Computed values

* tetragonal Al3AsSb2 (space group I-4m2), under biaxial strain of -3.6% in the (001) plane: PBEsol on HSE06 bands+SOC isotropic average of the electron mobility at room temperature 429.6 cm²/Vs, average in-plane electron mobility at room temperature (strain plane) 357.4 cm²/Vs, electron drift mobility at room temperature, perpendicular to the strain plane 573.9 cm²/Vs, Tr(μ_h)/3 at room temperature 1328 cm²/Vs, μ_h (strain-plane average, 300 K) 1573 cm²/Vs, component of the hole mobility tensor normal to the strained plane at room temperature 837.5 cm²/Vs
* tetragonal ordered Ge0.375Si0.625 (space group P-4m2), under biaxial strain of +3.6% in the (110) plane: PBEsol on HSE06 bands+SOC isotropic average of the electron mobility at room temperature 1433 cm²/Vs, average in-plane electron mobility at room temperature (strain plane) 1993 cm²/Vs, electron drift mobility at room temperature, perpendicular to the strain plane 313.3 cm²/Vs, Tr(μ_h)/3 at room temperature 14440 cm²/Vs, μ_h (strain-plane average, 300 K) 12410 cm²/Vs, component of the hole mobility tensor normal to the strained plane at room temperature 18490 cm²/Vs
* YGaSe3 (space group P3m1): PBEsol on HSE06 bands+SOC isotropic average of the electron mobility at room temperature 356.5 cm²/Vs, electron mobility perpendicular to the c axis at room temperature 390.7 cm²/Vs, electron mobility (∥ c, 300 K) 288.2 cm²/Vs, Tr(μ_h)/3 at room temperature 33.26 cm²/Vs, in-plane (ab) hole mobility at room temperature 46.14 cm²/Vs, μ_h along c at room temperature 7.486 cm²/Vs
* InGaP2 (space group P3m1): PBEsol on HSE06 bands+SOC isotropic average of the electron mobility at room temperature 2306 cm²/Vs, electron mobility perpendicular to the c axis at room temperature 2533 cm²/Vs, electron mobility (∥ c, 300 K) 1852 cm²/Vs, Tr(μ_h)/3 at room temperature 175.8 cm²/Vs, in-plane (ab) hole mobility at room temperature 208.1 cm²/Vs, μ_h along c at room temperature 111.0 cm²/Vs [lab value: Ga0.5In0.5P (alloy, F-43m): electron mobility = 3000 cm²/(V s) (2e+15 carriers per cm³, 300 K, n-type, undoped), electron mobility = 3000 cm²/(V s) (2e+15 carriers per cm³, 300 K, undoped, n-type), hole mobility = 40 cm²/(V s) (1e+18 carriers per cm³, 300 K, p-type, Zn-doped)]
* InGaB2N4 (space group I-42m), +1.6% uniaxial strain along [001]: PBEsol on HSE06 bands+SOC isotropic average of the electron mobility at room temperature 597.8 cm²/Vs, μ_n (∥ stress, 300 K) 634.0 cm²/Vs, average μ_e perpendicular to the stress direction at room temperature 579.7 cm²/Vs, Tr(μ_h)/3 at room temperature 82.39 cm²/Vs, longitudinal hole mobility μ_h (along the stress, T = 300 K) 80.64 cm²/Vs, average hole mobility perpendicular to the stress at room temperature 83.27 cm²/Vs
* cubic HfPtSi (space group F-43m): PBEsol on HSE06 bands+SOC isotropic average of the electron mobility at room temperature 57.64 cm²/Vs, μ_n (∥ stress, 300 K) 57.64 cm²/Vs, average μ_e perpendicular to the stress direction at room temperature 57.64 cm²/Vs, Tr(μ_h)/3 at room temperature 129.1 cm²/Vs, longitudinal hole mobility μ_h (along the stress, T = 300 K) 129.1 cm²/Vs, average hole mobility perpendicular to the stress at room temperature 129.1 cm²/Vs
* tetragonal ordered NaMgP0.5Sb0.5 (space group P4mm): PBEsol on HSE06 bands+SOC isotropic average of the electron mobility at room temperature 136.0 cm²/Vs, electron mobility perpendicular to the c axis at room temperature 142.3 cm²/Vs, electron mobility (∥ c, 300 K) 123.4 cm²/Vs, Tr(μ_h)/3 at room temperature 36.04 cm²/Vs, in-plane (ab) hole mobility at room temperature 47.63 cm²/Vs, μ_h along c at room temperature 12.87 cm²/Vs
* rhombohedral ordered Sc0.5In0.5N (space group R-3m), at a pressure of 9 GPa: PBEsol on HSE06 bands+SOC isotropic average of the electron mobility at room temperature 135.8 cm²/Vs, electron mobility perpendicular to the c axis at room temperature 135.4 cm²/Vs, electron mobility (∥ c, 300 K) 136.6 cm²/Vs, Tr(μ_h)/3 at room temperature 205.9 cm²/Vs, in-plane (ab) hole mobility at room temperature 264.4 cm²/Vs, μ_h along c at room temperature 89.05 cm²/Vs
* Ge3Si (space group P-4m2), +1.5% uniaxial strain along [001]: PBEsol on HSE06 bands+SOC (remark: doubtful) isotropic average of the electron mobility at room temperature 18780 cm²/Vs, μ_n (∥ stress, 300 K) 21670 cm²/Vs, average μ_e perpendicular to the stress direction at room temperature 17340 cm²/Vs [lab value: Si0.25Ge0.75 (alloy, Fd-3m): electron mobility = 370 cm²/(V s) (2.9e+16 carriers per cm³)]
* tetragonal Al3As2Sb (space group I-4m2): PBEsol on HSE06 bands+SOC isotropic average of the electron mobility at room temperature 373.4 cm²/Vs, electron mobility perpendicular to the c axis at room temperature 429.4 cm²/Vs, electron mobility (∥ c, 300 K) 261.4 cm²/Vs, average in-plane electron mobility at room temperature (strain plane) 429.4 cm²/Vs, electron drift mobility at room temperature, perpendicular to the strain plane 261.4 cm²/Vs, Tr(μ_h)/3 at room temperature 565.6 cm²/Vs
* trigonal strontium nitride hydride (space group P-3m1): PBEsol on HSE06 bands+SOC isotropic average of the electron mobility at room temperature 65.22 cm²/Vs, electron mobility perpendicular to the c axis at room temperature 75.07 cm²/Vs, electron mobility (∥ c, 300 K) 45.51 cm²/Vs
* ScAgSe2 (space group P3m1): PBEsol on HSE06 bands+SOC isotropic average of the electron mobility at room temperature 21.06 cm²/Vs, electron mobility perpendicular to the c axis at room temperature 21.46 cm²/Vs, electron mobility (∥ c, 300 K) 20.26 cm²/Vs, Tr(μ_h)/3 at room temperature 105.4 cm²/Vs, in-plane (ab) hole mobility at room temperature 121.2 cm²/Vs, μ_h along c at room temperature 73.67 cm²/Vs